Computed values

crystal & symmetry & system & theory & remark & density of states within about 0.4 eV of the Fermi level [states/eV per atom] \\
\hline
D023 ZrAl$_3$ & I4/mmm, no. 139 & neutral Al vacancy (site 1 of 3), 40-atom cell & r²SCAN & - & 0.301 \\
HfZrS$_3$Te & P3m1, no. 156 & - & SCAN & - & 0.180 \\
Ti5Ge3 & P63/mcm & - & PBEsol & - & 0.728 \\
A15 Nb3Ga & Pm-3n & - & rSCAN & - & 1.218 \\
Cu3Au-type ScPt$_3$ & - & Li incorporated on the Pt sublattice, 16.7% Li & PBEsol & doubtful & 0.317 \\
C49 HfSi$_2$ & Cmcm, no. 63 & - & WC & - & 0.274 \\
TiWAl6 & C2/m & neutral Al vacancy (next to 8 Al, 3 Ti and 1 W), 24-atom cell & AM05 & - & 0.405 \\
Li & Im-3m & - & r²SCAN & - & 0.445 \\